β-silicon carbide, W replacing Si (W_{Si}), 3C polytype, charge +1, spin 1/2, about D2d symmetry, nucleus: C with 4 Si at 1.88 to 1.89 Å, 3.63 Å from the atom with the most spin, mean of 4 alike by DD-PBE0 on HSE06 geometries → isotropic HFCC for ¹³C -0.79 MHz, b(¹³C) (where A∥ = a + 2b) 0.25 MHz, Voronoi atomic spin population ρ 0.000 electrons
cubic diamond (carbon), Mo on a lattice site (Mo_{C}), charge -1, spin 1/2, about D2d symmetry, nucleus: C with 4 C at 1.53 to 1.55 Å, 4.38 Å from the atom with the most spin, mean of 4 alike by DD-PBE0 on HSE06 geometries → isotropic HFCC for ¹³C 2.70 MHz, b(¹³C) (where A∥ = a + 2b) 0.25 MHz, Voronoi atomic spin population ρ 0.001 electrons